Computed values

| Formula | Space group | Case | Theory | Distance between the Al-Al neighbours that the load stretches most (at 0% tensile strain) [Å] | Distance between the Al-Al neighbours that the load stretches most (at 1% tensile strain) [Å] | Distance between the Al-Al neighbours that the load stretches most (at 2.5% tensile strain) [Å] | Distance between the Al-Al neighbours that the load stretches most (at 5% tensile strain) [Å] | Distance between the Al-Al neighbours that the load stretches most (at 7.5% tensile strain) [Å] | Distance between the Al-Al neighbours that the load stretches most (at 10% tensile strain) [Å] |
|---|---|---|---|---|---|---|---|---|---|
| Al | Fm-3m | under uniaxial tension along [221], all other stress components relaxed | r²SCAN | 2.820 | 2.845 | 2.883 | 2.949 | 3.019 | 3.096 |